{"compound": "orthorhombic WGeSi", "space_group": "Fmm2", "method": "AM05", "density of states within about 0.4 eV of the Fermi energy [states/eV per atom]": 0.205}
{"compound": "ScN", "space_group": "I4/mmm", "system": "under +1.6% of biaxial strain in the (001) plane", "method": "WC", "density of states within about 0.4 eV of the Fermi energy [states/eV per atom]": 0.038}
{"compound": "cubic MoCoSi", "space_group": "F-43m", "system": "vanadium-for-molybdenum substitution, sublattice concentration 1/8", "method": "GGA-PBEsol", "remark": "doubtful", "density of states within about 0.4 eV of the Fermi energy [states/eV per atom]": 0.989, "spin polarization near EF [%]": 21.91}
{"compound": "trigonal Nb2Mo2S5Se3", "space_group": "P3m1", "system": "antimony-for-selenium substitution (SbSe) (site 3 of 3), 11.1% Sb doping", "method": "PBE+D3(BJ)", "density of states within about 0.4 eV of the Fermi energy [states/eV per atom]": 0.415}
{"compound": "monoclinic Ge2Si3C3Sn2", "space_group": "Cm", "system": "neutral lithium at an interstitial site (Li_i), calculated in a cell of 30 atoms", "method": "GGA-PBEsol", "density of states within about 0.4 eV of the Fermi energy [states/eV per atom]": 0.130}
{"compound": "monoclinic HfTi4N5", "space_group": "C2/m", "system": "phosphorus-for-nitrogen substitution (PN) (next to 2 Hf and 4 Ti), sublattice concentration 1/15", "method": "GGA-PBE", "density of states within about 0.4 eV of the Fermi energy [states/eV per atom]": 0.407}
{"compound": "monoclinic Ti2IrPtSi4", "space_group": "Pm", "method": "GGA-PBEsol", "density of states within about 0.4 eV of the Fermi energy [states/eV per atom]": 0.469}
{"compound": "tetragonal Zr2CN", "space_group": "P4/mmm", "system": "hafnium-for-zirconium substitution (HfZr) (next to 6 C), 8.33% Hf doping", "method": "GGA-PBEsol", "density of states within about 0.4 eV of the Fermi energy [states/eV per atom]": 0.253}
{"compound": "monoclinic WTi3C4", "space_group": "C2/m", "method": "DFT-LDA", "density of states within about 0.4 eV of the Fermi energy [states/eV per atom]": 0.283}
{"compound": "CaZn2Sb2", "space_group": "P-3m1", "system": "S substituting for Sb, 1 in 12", "method": "GGA-PBEsol", "density of states within about 0.4 eV of the Fermi energy [states/eV per atom]": 0.176}
{"compound": "trigonal ScInGa2Se6", "space_group": "P-3m1", "method": "GGA-PBE", "density of states within about 0.4 eV of the Fermi energy [states/eV per atom]": 0.343}
{"compound": "rhombohedral GaAlNP", "space_group": "R3m", "method": "GGA-PBE", "density of states within about 0.4 eV of the Fermi energy [states/eV per atom]": 0.150}
{"compound": "ω-Zr", "system": "substitutional titanium (TiZr) (11-fold site), 2.78% Ti doping", "method": "DFT-LDA", "density of states within about 0.4 eV of the Fermi energy [states/eV per atom]": 1.052}
{"compound": "tetragonal In2SbBi", "space_group": "P4mm", "method": "r2SCAN+D3(BJ)", "remark": "doubtful", "density of states within about 0.4 eV of the Fermi energy [states/eV per atom]": 0.244}
{"compound": "AlB2-type TaB2", "system": "neutral oxygen at an interstitial site (O_i), calculated in a cell of 24 atoms", "method": "GGA-PBE", "density of states within about 0.4 eV of the Fermi energy [states/eV per atom]": 0.279}
{"compound": "rhombohedral Zr2W2C3", "space_group": "R3m", "system": "iron-for-tungsten substitution (FeW) (site 1 of 2), sublattice concentration 1/8", "method": "DFT-LDA", "density of states within about 0.4 eV of the Fermi energy [states/eV per atom]": 0.414, "spin polarization near EF [%]": -6.12, "total spin magnetic moment of the cell [Bohr magnetons]": 1.862, "largest local magnetic moment (spin contribution) [Bohr magnetons]": 1.634}
{"compound": "orthorhombic Au2PbP2", "space_group": "Cmcm", "system": "cadmium-for-gold substitution (CdAu) (2-fold site), sublattice concentration 1/12", "method": "r2SCAN meta-GGA", "density of states within about 0.4 eV of the Fermi energy [states/eV per atom]": 0.309}
{"compound": "rhombohedral Al4Hf2C5", "space_group": "R-3m", "method": "AM05", "density of states within about 0.4 eV of the Fermi energy [states/eV per atom]": 0.148}
{"compound": "trigonal Zr3C2N", "space_group": "P-31m", "system": "oxygen-for-carbon substitution (OC) (site 1 of 3), sublattice concentration 1/12", "method": "r2SCAN meta-GGA", "density of states within about 0.4 eV of the Fermi energy [states/eV per atom]": 0.288}
{"compound": "rock-salt TiC", "space_group": "Fm-3m", "system": "tungsten-for-titanium substitution (WTi), sublattice concentration 1/16", "method": "DFT-LDA", "density of states within about 0.4 eV of the Fermi energy [states/eV per atom]": 0.217}
{"compound": "hexagonal SnGe", "space_group": "P63mc", "system": "phosphorus-for-germanium substitution (PGe), sublattice concentration 1/18", "method": "DFT-LDA", "remark": "doubtful", "density of states within about 0.4 eV of the Fermi energy [states/eV per atom]": 0.138}
{"compound": "trigonal SnGe5Si2", "space_group": "P3m1", "system": "neutral vacancy on the germanium sublattice (VGe) (site 4 of 5), calculated in a cell of 32 atoms", "method": "GGA-PBEsol", "density of states within about 0.4 eV of the Fermi energy [states/eV per atom]": 0.210}
{"compound": "trigonal ZrSnSe3Te", "space_group": "P3m1", "system": "indium-for-tin substitution (InSn), sublattice concentration 1/4", "method": "rev-vdW-DF2", "density of states within about 0.4 eV of the Fermi energy [states/eV per atom]": 0.280}
{"compound": "rhombohedral HfZrC2", "space_group": "R-3m", "system": "neutral hafnium-on-zirconium antisite defect (HfZr), calculated in a cell of 28 atoms", "method": "GGA-PBEsol", "density of states within about 0.4 eV of the Fermi energy [states/eV per atom]": 0.158}
{"compound": "trigonal GaAlNAs", "space_group": "P3m1", "system": "neutral aluminum-on-gallium antisite defect (AlGa), calculated in a cell of 36 atoms", "method": "r2SCAN meta-GGA", "remark": "doubtful", "density of states within about 0.4 eV of the Fermi energy [states/eV per atom]": 0.095}
{"compound": "MnP-type NiGe", "method": "DFT-LDA", "density of states within about 0.4 eV of the Fermi energy [states/eV per atom]": 0.305}
{"compound": "rhombohedral RuNi", "space_group": "R-3m", "system": "platinum-for-nickel substitution (PtNi), -0.8% (0001) biaxial strain ({111} of the parent cubic lattice), 25% Pt-doped", "method": "DFT-LDA", "density of states within about 0.4 eV of the Fermi energy [states/eV per atom]": 1.325}
{"compound": "ZrW2", "space_group": "Fd-3m", "method": "PW91", "density of states within about 0.4 eV of the Fermi energy [states/eV per atom]": 0.498}
{"compound": "hexagonal TiMoN2", "space_group": "P-6m2", "system": "tin-for-titanium substitution (SnTi), sublattice concentration 1/9", "method": "GGA-PBEsol", "density of states within about 0.4 eV of the Fermi energy [states/eV per atom]": 0.440}
{"compound": "tetragonal Si3C", "space_group": "P-4m2", "system": "phosphorus-for-silicon substitution (PSi) (next to 4 Si), +1.2% biaxial strain in the (001) plane, 1/24 doping", "method": "rev-vdW-DF2", "density of states within about 0.4 eV of the Fermi energy [states/eV per atom]": 0.095}
{"compound": "monoclinic IrNi3GeSi3", "space_group": "Pm", "method": "DFT-LDA", "density of states within about 0.4 eV of the Fermi energy [states/eV per atom]": 0.289}
{"compound": "Li2AgSn", "space_group": "F-43m", "system": "Mg substituting for Ag, 1 in 8", "method": "PW91", "density of states within about 0.4 eV of the Fermi energy [states/eV per atom]": 0.247}